Calculated properties

At the r2SCAN+rVV10 shifted to the HSE06 gap level, CaBiBS4 [C2/m, No. 12] shows a n(589 nm) at 41° from the a axis of 2.46, a refractive index at 589 nm at 23° to the c axis of 2.71 and a refractive index for 589 nm light polarised parallel to the b-axis of 2.99. At the r2SCAN+rVV10 shifted to the HSE06 gap level, C10H16BrCuN4Se2 [C2/c, No. 15] shows a refractive index at 589 nm at 27° to the c axis of 1.72, a n(589 nm) at 36° from the a axis of 1.86 and a refractive index for 589 nm light polarised parallel to the b-axis of 2.01. According to r2SCAN shifted to the HSE06 gap, Sc3GaO6 [Cmc21] has a refractive index along the a axis at 589 nm of 2.03, a refractive index for 589 nm light polarised parallel to the b-axis of 2.01 and a refractive index for 589 nm light polarised parallel to the c-axis of 2.06. At the r2SCAN+rVV10 shifted to the HSE06 gap level, CsRb2OCl [Amm2] shows a refractive index along the a axis at 589 nm of 1.74, a refractive index for 589 nm light polarised parallel to the b-axis of 1.79 and a refractive index for 589 nm light polarised parallel to the c-axis of 1.76. At the r2SCAN+rVV10 shifted to the HSE06 gap level, C6H8Ag2N4O6S [P-1] shows a n(589 nm) at 47° from the a axis of 1.66, a RI at 589 nm (vibration direction 22° from b) of 1.89 and a refractive index for 589 nm light polarised parallel to the c-axis of 2.11. At the r2SCAN+rVV10 shifted to the HSE06 gap level, C6H8CdN10O2 [Fdd2, No. 43] shows a refractive index along the a axis at 589 nm of 1.80, a refractive index for 589 nm light polarised parallel to the b-axis of 1.78 and a refractive index for 589 nm light polarised parallel to the c-axis of 1.54. According to r2SCAN+U shifted to the HSE06 gap, niobium vanadium oxide (NbVO4) [P2_1/c, No. 14] has a refractive index at 589 nm at 5° to the c axis of 2.38, a refractive index for 589 nm light polarised parallel to the b-axis of 2.49 and a RI at 589 nm (almost normal to the bc plane) of 2.59. According to r2SCAN+rVV10 shifted to the HSE06 gap, C6H3Br3O2 [P2_12_12_1, No. 19] has a refractive index along the a axis at 589 nm of 1.74, a refractive index for 589 nm light polarised parallel to the b-axis of 1.95 and a refractive index for 589 nm light polarised parallel to the c-axis of 2.09. According to r2SCAN shifted to the HSE06 gap, Ag2HgSiSe2S2 [Fmm2, No. 42] has a refractive index along the a axis at 589 nm of 2.86, a refractive index for 589 nm light polarised parallel to the b-axis of 3.13 and a refractive index for 589 nm light polarised parallel to the c-axis of 2.89. According to r2SCAN+rVV10 shifted to the HSE06 gap, C10H24AlNO [P-1, No. 2] has a n(589 nm) nearly ⊥ ab of 1.61, a n(589 nm) at 35° from the a axis of 1.62 and a RI at 589 nm (vibration direction 7° from b) of 1.63. At the r2SCAN shifted to the HSE06 gap level, barium uranium osmium oxide (Ba2UOsO8) [P-1, No. 2] shows a n(589 nm) at 20° from the a axis of 1.91, a RI at 589 nm (vibration direction 37° from b) of 2.28 and a refractive index at 589 nm at 41° to the c axis of 2.32. At the r2SCAN shifted to the HSE06 gap level, yttrium chromium nitride (Y2CrN4) [P2_1/m, No. 11] shows a refractive index for 589 nm light polarised parallel to the b-axis of 2.84, a n(589 nm) at 46° from the a axis of 2.96 and a refractive index at 589 nm at 28° to the c axis of 3.02. At the r2SCAN+rVV10 shifted to the HSE06 gap level, TlHgIBr2 [P2_1/m, No. 11] shows a refractive index for 589 nm light polarised parallel to the b-axis of 2.23, a n(589 nm) nearly ⊥ ab of 2.32 and a n(589 nm) at 4° from the a axis of 2.54. According to r2SCAN+U shifted to the HSE06 gap, calcium lanthanum uranium oxide (Ca2LaUO6) [Pc, No. 7] has a refractive index at 589 nm at 18° to the c axis of 1.97, a refractive index for 589 nm light polarised parallel to the b-axis of 2.00 and a n(589 nm) at 16° from the a axis of 2.02. According to r2SCAN+rVV10 shifted to the HSE06 gap, potassium promethium erbium telluride (K2PmErTe4) [P2/m, No. 10] has a refractive index at 589 nm normal to the ab plane of 2.60, a refractive index along the a axis at 589 nm of 2.94 and a refractive index for 589 nm light polarised parallel to the b-axis of 2.94. According to r2SCAN shifted to the HSE06 gap, Pb3Yb4O12 [P-1] has a refractive index at 589 nm at 23° to the c axis of 2.24, a n(589 nm) at 27° from the a axis of 2.30 and a RI at 589 nm (vibration direction 30° from b) of 2.30.